According to HSE06 hybrid DFT, C_Se substitutional impurity in unsupported Janus monolayer WSSe with 2H structure has a charge state with the lowest formation energy at midgap EF of 0.00 e, a maximum stable defect charge q_max of 0.00 e and a lowest stable charge state of -1 e.
At the PBEsol on r2SCAN geometries level, Sc substituting for Cu at the unstable stacking fault for 1/6[11-2] slip on (111) in Cu in Fm-3m (remark: not checked against measurements) shows an E_seg at the site nearest the fault plane, negative for binding of -0.121 eV.
According to ωB97M-V/SMD//B3LYP-D4, the Ge–Si oxidation reaction between HO2⁻ and the Ge(SiH3)3–SiH3 molecular cluster model of SiGe in aqueous solution (3 further explicit waters, etchant at 1 mol/L, multistep oxidation) (remark: this method missed its lab check; no saddle was found, so a constrained structure stands in for it) has an electronic energy of TS2 (Ge-Si bond cleavage) relative to the separated reactants of -52.6 kJ mol⁻¹.
According to PW6B95-D3(BJ)//ωB97X-D3(BJ), the insertion reaction NbCl5 + SiF2 → Nb(SiClF2)Cl4 in the gas phase (remark: the same calculation in ωB97M-V missed its lab check on transition metals' reaction enthalpies) has a ΔrH(298 K) of -134.6 kJ mol⁻¹.
According to GGA-PBEsol, the band of the antisymmetric Si-Cl stretch of Cl bonded to Si (one mode per cell) at the reacting site after the step SiH2Cl2(g) → SiHCl2* + H* (at neighbouring atoms of two dimers in one row (bare Ge and bare Ge)) on clean Si(001)-(2×1) surface (2.4 nm² cell) (remark: the product may have lower forms) has a harmonic frequency of 557 cm⁻¹.
According to optB88-vdW//rev-vdW-DF2, the loss of one H atom from adsorbed CH3CH2C to the Ru(10-15) surface, leaving CH3CHC* and H* (remark: not checked against measurements) has a ΔE_rxn (species adsorbed separately) of -0.35 eV.
At the r2SCAN+rVV10 level, Ag substituting for In in free-standing monolayer InSe (remark: such values missed their lab check) shows a charge-state transition level (0/1-) referenced to the VBM of 1.36 eV, a charge-state transition level (0/1-) under the CBM of 0.71 eV, a position of the 0/-1 defect transition level relative to E_vac of -4.91 eV, a charge-state transition level (1-/2-) referenced to the VBM of 2.08 eV, a charge-state transition level (1-/2-) under the CBM of -0.01 eV and a position of the -1/-2 defect transition level relative to E_vac of -4.19 eV.
According to r2SCAN+rVV10, a single rhodium adatom on Rh(111) under a 3% biaxial tensile strain (remark: not checked against measurements; functionals disagree on its spin; the slab's magnetism may be an artefact) has an Ed (hopping, easiest direction) of 0.228 eV.
At the PBEsol (partly with r2SCAN force constants) + T-matrix and Boltzmann transport level, Co on In's site in ZnInGaO4 in R3m (ordered model, neutral, 1e20 defects/cm³, averaged over directions) (remark: the same calculation in r2SCAN missed its lab check; the real, disordered material conducts heat much less well) shows a κph at 300 K for a 20 nm phonon-boundary scattering length of 5.06 W/m·K, a κph at 300 K for a 100 nm phonon-boundary scattering length of 8.91 W/m·K and a κph at 300 K for a 1000 nm phonon-boundary scattering length of 15.2 W/m·K.
At the RPBE//rev-vdW-DF2 level, Ti(NH)I4 on N/Ti-terminated TiN(100) (remark: the same calculation in rev-vdW-DF2 missed its lab check) shows a formation energy (reference phases: Ti(s), HI(g), NH3(g), H2(g)) of -5.77 eV.
At the ωB97M-V//r2SCAN+rVV10 level, the reaction SiMe3(NMe2) → SiMe3* + NMe2* (dissociative adsorption) on uncovered (0001) face of alpha-phase Al2O3 (1.37 nm² cell) (remark: r2SCAN+rVV10 missed its lab check on barriers) shows an Ea from the adsorbed state of 1.82 eV, a saddle-point energy relative to the separated reactants of -0.62 eV and a barrier for the reverse reaction of 0.80 eV.
According to ωB97M-V//ωB97X-D3(BJ), the gas-phase dissociation PdO(OH)⁻ → PdO + OH⁻ (remark: not checked against measurements) has a dissociation energy D_0 of 3.53 eV.